According to PBEsol, SmAgPb in P63mc (+2.25% shear strain between [1-100] and [0001]) has an average nearest-neighbor distance of 2.969 Å, a shortest Pb nearest-neighbour distance of 2.849 Å and a longest Pb bond length in the first coordination shell of 3.512 Å.
At the r2SCAN level, Sb4Te3 in R-3m (sheared by +3.6% between the [11-20] and [0001] axes) shows an average nearest-neighbor distance of 3.002 Å, a shortest Sb nearest-neighbour distance of 2.920 Å and a longest Sb bond length in the first coordination shell of 3.185 Å.
According to r2SCAN+D3(BJ), WV2S2Se4 in P3m1 (sheared by +3% between the [11-20] and [1-100] axes) has an average nearest-neighbor distance of 2.445 Å, a shortest W nearest-neighbour distance of 2.413 Å and a longest W bond length in the first coordination shell of 2.441 Å.
According to r2SCAN+D3(BJ), Hf3Ti3S2Se10 in Cm (on the lattice of Hf3Zr3S2Se10) has an average nearest-neighbor distance of 2.553 Å and a mean Ti-site bond distance (CN = 6) of 2.581 Å.
At the PBEsol level, NaScS2 in R-3m (ε = +3% along [11-20], all other strain components zero) shows an average nearest-neighbor distance of 2.641 Å, a shortest Na nearest-neighbour distance of 2.844 Å and a longest Na bond length in the first coordination shell of 2.888 Å.
At the r2SCAN level, WTi3O8 in Immm ((001) in-plane biaxial strain of +2.4%, no out-of-plane cell relaxation) shows an average nearest-neighbor distance of 1.989 Å, a shortest W nearest-neighbour distance of 2.007 Å and a longest W bond length in the first coordination shell of 2.008 Å.
At the r2SCAN+D3(BJ) level, V5Se2 in I4/mmm (+4.5% shear strain between [100] and [001]) shows an average nearest-neighbor distance of 2.525 Å, a shortest Se nearest-neighbour distance of 2.493 Å and a longest Se bond length in the first coordination shell of 2.628 Å.
According to PBEsol, HfCrIr6 in P4/mmm (same cell size and shape as HfCrPt6) has an average nearest-neighbor distance of 2.719 Å and a mean Ir-site bond distance (CN = 12) of 2.777 Å.
At the r2SCAN level, cubic PbZrO3 in Pm-3m shows an average nearest-neighbor distance of 2.253 Å, a lattice parameter along the a axis of 4.161 Å and a mean Zr-site bond distance (CN = 6) of 2.081 Å. Experiment gives it a = 4.16 Å (cubic perovskite, paraelectric, 523 K).
According to HSE06+D3, Ca2PbCl6 in P-31m ((0001) in-plane biaxial strain of +1.5%, no out-of-plane cell relaxation) has an average nearest-neighbor distance of 2.791 Å, a shortest Ca nearest-neighbour distance of 2.776 Å and a longest Ca bond length in the first coordination shell of 2.776 Å.
According to r2SCAN, NiCuIn2Bi4 in P3m1 (on the lattice of AuCuIn2Bi4) has an average nearest-neighbor distance of 2.882 Å and a mean Ni-site bond distance (CN = 8) of 2.826 Å.
At the PBEsol level, La2Pd3PtAgGa3 in Cm (-3% biaxial strain in the (001) plane, other dimensions held) shows an average nearest-neighbor distance of 2.611 Å, a shortest Pt nearest-neighbour distance of 2.471 Å and a longest Pt bond length in the first coordination shell of 2.996 Å.
According to HSE06+D3, RuN3O3I in P6_3mc (same cell size and shape as RuN3O3Br) has an average nearest-neighbor distance of 1.422 Å and an avg. 1NN shell distance (I site) of 2.663 Å.
At the r2SCAN level, InZrN2 in P4/mmm (same cell size and shape as YZrN2) shows an average nearest-neighbor distance of 2.361 Å and a mean In-site bond distance (CN = 6) of 2.363 Å.
At the r2SCAN level, monoclinic AgCNS (sheared by +6.75% between the [100] and [010] axes) shows an average nearest-neighbor distance of 1.524 Å, a shortest Ag nearest-neighbour distance of 2.101 Å and a longest Ag bond length in the first coordination shell of 2.139 Å.
According to r2SCAN, Co6HfZr2Si6 in C2/m (sheared by +5.4% between the [010] and [001] axes) has an average nearest-neighbor distance of 2.336 Å, a shortest Si nearest-neighbour distance of 2.215 Å and a longest Si bond length in the first coordination shell of 2.354 Å.
According to r2SCAN, ZnGaSnBi3 in Imm2 (on the lattice of ZnGaSnSb3) has an average nearest-neighbor distance of 2.678 Å and a mean Bi-site bond distance (CN = 4) of 2.716 Å.
At the r2SCAN level, KYHfTiO6 in F-43m (on the lattice of KLaHfTiO6) shows an average nearest-neighbor distance of 2.136 Å and a mean Y-site bond distance (CN = 12) of 2.831 Å.
At the r2SCAN level, CdMn2GeO6 in R3 (same cell size and shape as MgMn2GeO6) shows an average nearest-neighbor distance of 1.890 Å and a mean Cd-site bond distance (CN = 6) of 2.256 Å.
At the r2SCAN level, Sn3Sb2Se6 in P-31m (sheared by +1.5% between the [11-20] and [0001] axes) shows an average nearest-neighbor distance of 2.919 Å, a shortest Sb nearest-neighbour distance of 2.887 Å and a longest Sb bond length in the first coordination shell of 2.908 Å.
At the r2SCAN level, Cu5AuSn2 in Amm2 ((001) in-plane biaxial strain of -2.25%, no out-of-plane cell relaxation) shows an average nearest-neighbor distance of 2.606 Å, a shortest Sn nearest-neighbour distance of 2.665 Å and a longest Sn bond length in the first coordination shell of 2.982 Å.
At the r2SCAN level, Ta2Zr2S6TeSe in Cm (same cell size and shape as Ta2Pt2S6TeSe) shows an average nearest-neighbor distance of 2.510 Å and an avg. 1NN shell distance (Zr site) of 2.702 Å.
At the PBEsol level, SrNiGa6 in P4/mmm (same cell size and shape as CaNiGa6) shows an average nearest-neighbor distance of 2.542 Å and a mean Sr-site bond distance (CN = 16) of 3.305 Å.
According to r2SCAN, GaSc3N3As in P3m1 (same cell size and shape as GaIn3N3As) has an average nearest-neighbor distance of 2.160 Å and an avg. 1NN shell distance (Sc site) of 2.166 Å.
According to PBEsol, Fe5Te8 in C2/m (same cell size and shape as V5Te8) has an average nearest-neighbor distance of 2.579 Å and an avg. 1NN shell distance (Fe site) of 2.766 Å.
At the r2SCAN level, Ga4As3Sb in R3m (on the lattice of In4As3Sb) shows an average nearest-neighbor distance of 2.649 Å and a mean Ga-site bond distance (CN = 4) of 2.697 Å.
According to r2SCAN+rVV10, Ta4MoSSe9 in R3m (+2.4% biaxial strain in the (0001) plane, other dimensions held) has an average nearest-neighbor distance of 2.585 Å, a shortest S nearest-neighbour distance of 2.497 Å and a longest S bond length in the first coordination shell of 2.497 Å.
According to HSE06, Pb3HgSSe3 in Pm (same cell size and shape as Cd3HgSSe3) has an average nearest-neighbor distance of 2.703 Å and a mean Pb-site bond distance (CN = 4) of 2.962 Å.
According to r2SCAN+D3(BJ), TaSn2Pt2S10 in C2/m (same cell size and shape as TaSn2Pt2Se10) has an average nearest-neighbor distance of 2.472 Å and a mean S-site bond distance (CN = 3) of 2.523 Å.
At the PBEsol level, LaBi4ScO9 in Cm (same cell size and shape as LaY4ScO9) shows an average nearest-neighbor distance of 2.210 Å and an avg. 1NN shell distance (Bi site) of 2.403 Å.
According to r2SCAN, BaNiS2O8 in R-3 (same cell size and shape as BaNiSe2O8) has an average nearest-neighbor distance of 1.655 Å and a mean S-site bond distance (CN = 4) of 1.483 Å.
At the r2SCAN level, Ti4Ru2NiAl9 in P4mm (+3% uniaxial strain along [001], other dimensions held) shows an average nearest-neighbor distance of 2.713 Å, a shortest Ni nearest-neighbour distance of 2.665 Å and a longest Ni bond length in the first coordination shell of 2.760 Å.